| Crystal | Symmetry | Method | Relative coherence contribution to the lattice thermal conductivity at 300 K (dispersion-corrected r2SCAN) [%] | Mean relative phonon linewidth at 300 K (dispersion-corrected r2SCAN) [%] | MFP below which phonons contribute 50% of κ_lat at 300 K (r²SCAN, BTE) [nm] | Mean κ_lat at 300 K with no phonon–isotope scattering (r2SCAN phonon BTE) [W/mK] | Relative weight of four-phonon processes in the scattering of heat-conducting phonons at 300 K (r2SCAN Boltzmann transport) [%] | Phonon thermal conductivity κph in the direction where it is highest, from the Boltzmann equation with r2SCAN at 300 K [W/mK] |
|---|---|---|---|---|---|---|---|---|
| Na2CaMgSb2 | Pmc2_1 | r²SCAN+rVV10 | 8 | 2.2 | 16.9 | 1.34 | 10 | 1.53 |